Calculated properties

bismuth selenide bromide, ultrathin sheet by PBEsol (remark: doubtful) → ionization energy 6.46 eV
NiCO5 in P1, triclinic by r²SCAN+rVV10 → volume 10.8 Å³ per atom
manganese gallium sulfide in R3m, rhombohedral, ultrathin sheet, 2 ML by r2SCAN (remark: doubtful) → work function 6.08 eV
Cu2InSn in Pmmn, (100) surface, 6.1 Å film by LDA → work function 4.24 eV
Ca2AlO4 in I4/mmm, neutral O vacancy (next to 2 Al), 35-atom cell, from the pure elements by MACE-MPA-0 (machine-learned potential) → formation energy -0.28 eV
silver metaborate in I-42d, tetragonal, sulfur at the oxygen position (S_O), 1 in every 16 substituted by N12 → calculated widest gap near the Fermi level 1.091 eV, calculated gap between filled and empty levels 1.091 eV
BaIrGe in P4/nmm, tetragonal, (100) surface plane, thickness t = 6.3 Å by PBEsol → surface energy 0.83 J/m²
rock salt scandium monosulphide by r2SCAN → density of states within about 0.4 eV of the Fermi level 0.519 states/eV per atom